Calculated properties

Compound, Space group, Case, Functional, Remark, Result
SnFeMnV, F-43m, lattice fixed to that of TaMnFeSn, r²SCAN+SOC, doubtful, DOS within ~0.2 eV of E_F 0.856 states/eV per atom; highest spin magnetic moment among all atomic sites 3.338 μ_B; largest single-atom μ_orb (magnitude) 0.070 μ_B
V2HfSiC4, P3m1, lattice fixed to that of HfCr2SiC4, HSE06, -, DOS within ~0.2 eV of E_F 0.317 states/eV per atom
As5P3, P3m1, uniaxial strain ε = +3% along [11-20], HISS+SOC, -, DOS within ~0.2 eV of E_F 0.057 states/eV per atom
NiTaGe2, P4/mmm, -, mBEEF, -, DOS within ~0.2 eV of E_F 0.871 states/eV per atom; Fermi velocity averaged over the Fermi surface 3.378 10⁵ m/s
GaZn3, I4/mmm, -, HSE06, -, DOS within ~0.2 eV of E_F 0.251 states/eV per atom; Fermi velocity averaged over the Fermi surface 16.26 10⁵ m/s
ordered Sn0.5Ge0.25Si0.25, P3m1, +1.5% (11-20) biaxial strain, PBEsol, -, DOS within ~0.2 eV of E_F 0.276 states/eV per atom; Fermi velocity averaged over the Fermi surface 4.754 10⁵ m/s; elastic strain energy 3.486 meV atom⁻¹; mean in-plane stress (negative in compression) 1.400 GPa
Al2ZnNiIr2Ti3, Amm2, -, HSE12s, -, DOS within ~0.2 eV of E_F 0.442 states/eV per atom
CaNi2Ge2, I4/mmm, -, optB88-vdW, -, DOS within ~0.2 eV of E_F 0.617 states/eV per atom
Ru3TiC2N2, I4/mmm, -, PBEsol, -, DOS within ~0.2 eV of E_F 0.948 states/eV per atom
ordered K0.5Li0.5AlSi, P4mm, -, PBEsol+D3, -, DOS within ~0.2 eV of E_F 0.147 states/eV per atom
CoPdO2 delafossite, -, -1.6% (10-10) biaxial strain, HSE06, -, DOS within ~0.2 eV of E_F 0.073 states/eV per atom; elastic strain energy 9.439 meV atom⁻¹; mean in-plane stress (negative in compression) -9.569 GPa
InSnSb, P63mc, +2.4% uniaxial strain along [0001], HSEsol+SOC, -, DOS within ~0.2 eV of E_F 0.347 states/eV per atom; elastic strain energy 2.897 meV atom⁻¹; tension-positive uniaxial stress 1.376 GPa
PdLaSi, I4_1md, uniaxial strain ε = +0.75% along [110], r²SCAN+SOC, -, DOS within ~0.2 eV of E_F 0.574 states/eV per atom; elastic strain energy 0.323 meV atom⁻¹; tension-positive uniaxial stress 0.642 GPa
Cu6ZrSc, P4/mmm, -, HSE06, -, DOS within ~0.2 eV of E_F 0.639 states/eV per atom
GaZr4Hf, P4/mmm, -, r2SCAN, -, DOS within ~0.2 eV of E_F 1.096 states/eV per atom; orientationally averaged unscreened plasma frequency 4.123 eV; in-plane Drude plasma frequency 4.630 eV; orientation-averaged ρλ product 11.77 10⁻¹⁶ Ω m²; ab-plane ρ × λ 9.113 10⁻¹⁶ Ω m²; ρλ figure of merit for c-axis transport 28.17 10⁻¹⁶ Ω m²
CrV3, Fm-3m, -, r²SCAN+SOC, -, DOS within ~0.2 eV of E_F 1.405 states/eV per atom
orthorhombic WP, -, uniaxial strain ε = -2% along [100], LDA, -, DOS within ~0.2 eV of E_F 0.408 states/eV per atom
Zn4PtIr2, Cmmm, -, r2SCAN, -, DOS within ~0.2 eV of E_F 0.392 states/eV per atom
ZnCs2F5, P4/mmm, +2% (001) biaxial strain, r2SCAN, "doubtful: the average over energy may be far from the value at the Fermi level itself, and can even change the other way", DOS within ~0.2 eV of E_F 0.876 states/eV per atom
ZnTaTi2, P4/mmm, -, OFR2, -, DOS within ~0.2 eV of E_F 1.329 states/eV per atom; Fermi velocity averaged over the Fermi surface 2.834 10⁵ m/s
BaPtBiO6, P312, +1% uniaxial strain along [11-20], v2-sregTM, -, DOS within ~0.2 eV of E_F 0.870 states/eV per atom
ZnNi2Sb, Fm-3m, -, SCAN, -, DOS within ~0.2 eV of E_F 0.344 states/eV per atom; Fermi velocity averaged over the Fermi surface 7.286 10⁵ m/s
Zr3SeTe5, P3m1, +0.8% (0001) biaxial strain, HSE06+D3(BJ), -, DOS within ~0.2 eV of E_F 0.181 states/eV per atom; elastic strain energy 1.099 meV atom⁻¹; mean in-plane stress (negative in compression) 0.851 GPa
InCu, P6_3/mmc, uniaxial strain ε = +1.5% along [1-100], r2SCAN, -, DOS within ~0.2 eV of E_F 0.422 states/eV per atom; Fermi velocity averaged over the Fermi surface 10.55 10⁵ m/s; elastic strain energy 0.193 meV atom⁻¹; tension-positive uniaxial stress 0.309 GPa
Ag2Rh3Sb, P-3m1, "biaxially strained by +2.4% in the (0001) plane, cell otherwise fixed", r2SCAN, -, DOS within ~0.2 eV of E_F 0.891 states/eV per atom; elastic strain energy 21.31 meV atom⁻¹; mean in-plane stress (negative in compression) 8.363 GPa
WV3Si2, Fmm2, lattice fixed to that of Ta3WSi2, TM, -, DOS within ~0.2 eV of E_F 1.097 states/eV per atom
V2CO, I4_1/amd, -, SG4, -, DOS within ~0.2 eV of E_F 0.827 states/eV per atom
Sn3SiGe4, Cm, at 2 GPa, SCAN, -, DOS within ~0.2 eV of E_F 0.084 states/eV per atom
Nb2PtAl3, Cmmm, -, WC, -, DOS within ~0.2 eV of E_F 0.345 states/eV per atom
HgNiYGe2, I-4m2, +2.25% (001) biaxial strain, r²SCAN+rVV10, -, DOS within ~0.2 eV of E_F 0.265 states/eV per atom; elastic strain energy 7.569 meV atom⁻¹; mean in-plane stress (negative in compression) 2.754 GPa
fcc Au, -, +3% axial strain along [110] at fixed cross-section, vdW-DF3-opt2, -, DOS within ~0.2 eV of E_F 0.291 states/eV per atom; Fermi velocity averaged over the Fermi surface 13.35 10⁵ m/s; tension-positive uniaxial stress 5.171 GPa
AlLu, Pm-3m, uniaxial strain ε = +1.6% along [001], r2SCAN, -, DOS within ~0.2 eV of E_F 0.371 states/eV per atom; Fermi velocity averaged over the Fermi surface 6.902 10⁵ m/s; elastic strain energy 0.722 meV atom⁻¹; tension-positive uniaxial stress 0.593 GPa